Computed values

ZnGa2Br8 in C2/m
functional: r2SCAN+rVV10
m*_DOS (electrons): 0.87 m0
effective density of states in the conduction band at 300 K: 2e+19 cm^-3
ΔE to next CB: 0.41 eV
effective hole mass: 2.2 m0
hole DOS mass mdh: 4.5 m0
valence band effective density of states Nv at 300 K: 2.4e+20 cm^-3